First-principles data

Within PBEsol, Zn3PbO4 (space group P-4m2, #115) is found to have a hole eff. mass (directional harmonic avg.) of 1.463 m₀.
Within BEEF-vdW, Ga2InP2As (space group I-4m2, #119) is found to have a hole eff. mass (directional harmonic avg.) of 0.101 m₀, a Voigt–Reuss–Hill shear modulus of 39.04 GPa, an E_Hill of 97.14 GPa, an elastic stiffness coefficient c11 of 122.6 GPa and an elastic stiffness coefficient c12 of 21.18 GPa.
PbMgSe2 (space group R3m) was studied in MS-PBEl, where its hole eff. mass (directional harmonic avg.) equals 0.874 m₀.
Within MVS, Ga3In2P4As (space group Imm2, #44) is found to have a hole eff. mass (directional harmonic avg.) of 0.275 m₀.
Within LDA, SnAl4O8 (space group C2/m, #12) is found to have a hole eff. mass (directional harmonic avg.) of 3.740 m₀.
InRbS2 (space group R-3m, #166) was studied in AM05, where its hole eff. mass (directional harmonic avg.) equals 0.689 m₀.
BiAlZn2O6 (space group R3, #146) was studied in OFR2, where its hole eff. mass (directional harmonic avg.) equals 2.193 m₀.
PbB2SeS3 (space group C2) was studied in SCAN, where its hole eff. mass (directional harmonic avg.) equals 0.505 m₀.
LaCsS2O8 (space group P-3m1, #164) was studied in LDA (remark: doubtful), where its hole eff. mass (directional harmonic avg.) equals 2.247 m₀.
YNbO4 (space group I41/amd) was studied in r2SCAN, where its hole eff. mass (directional harmonic avg.) equals 1.539 m₀ and its highest Gamma-point phonon wavenumber of the calculated cell equals 908.9 cm⁻¹.
Within r2SCAN, MgSb2 (space group Pna21, #33) is found to have a hole eff. mass (directional harmonic avg.) of 0.642 m₀.
LaSi2TaO8 (space group I-4, #82) was studied in r2SCAN, where its hole eff. mass (directional harmonic avg.) equals 1.210 m₀.
Within r2SCAN, Ga2CuAsS2 (space group I-4m2, #119) is found to have a hole eff. mass (directional harmonic avg.) of 0.253 m₀.
Within BLYP, NaLaOTe (space group P4/nmm, #129) (remark: doubtful) is found to have a hole eff. mass (directional harmonic avg.) of 0.680 m₀.
WMoAgCs3O8 (space group P3m1, #156) was studied in rSCAN (remark: doubtful), where its hole eff. mass (directional harmonic avg.) equals 5.761 m₀.
Within LDA, LiAg3S2 (space group R-3m, #166) is found to have a hole eff. mass (directional harmonic avg.) of 1.302 m₀.
K2Na2PbO4 (space group C2/m) was studied in PBEsol (remark: doubtful), where its hole eff. mass (directional harmonic avg.) equals 1.645 m₀.
GaCd2NaO4 (space group I-42m, #121) was studied in PBEsol, where its hole eff. mass (directional harmonic avg.) equals 0.584 m₀, its Voigt–Reuss–Hill shear modulus equals 20.93 GPa, its E_Hill equals 57.87 GPa, its elastic stiffness coefficient c11 equals 131.9 GPa, its elastic stiffness coefficient c12 equals 78.27 GPa and its elastic stiffness coefficient c13 equals 82.69 GPa.
FrBaF3 (space group R3c) was studied in r²SCAN+SOC, where its hole eff. mass (directional harmonic avg.) equals 1.733 m₀.
Within PBEsol, BaSrSn (space group F-43m) (remark: doubtful: the gap is so narrow that the bands may be inverted) is found to have a hole eff. mass (directional harmonic avg.) of 0.480 m₀.
Within PBEsol, Zr4Rh4BiSb3 (space group P-43m) is found to have a hole eff. mass (directional harmonic avg.) of 0.423 m₀, a Voigt–Reuss–Hill shear modulus of 65.69 GPa, an E_Hill of 171.7 GPa, a highest Gamma-point phonon wavenumber of the calculated cell of 223.8 cm⁻¹, a mixing enthalpy with respect to F-43m ZrRhSb and F-43m ZrRhBi of 1.668 meV/atom and a Poisson's ratio from the Hill-averaged bulk and shear moduli of 0.307.
Zn4BeSe4Te (space group Cm, #8) was studied in HSE06 (remark: doubtful), where its hole eff. mass (directional harmonic avg.) equals 0.447 m₀.
Rb2TeBr4 (space group I4/mmm, #139) was studied in LDA (remark: doubtful), where its hole eff. mass (directional harmonic avg.) equals 3.581 m₀.
SnAgBaNaTe2S2 (space group C2, #5) was studied in r2SCAN, where its hole eff. mass (directional harmonic avg.) equals 0.982 m₀ and its highest Gamma-point phonon wavenumber of the calculated cell equals 345.1 cm⁻¹.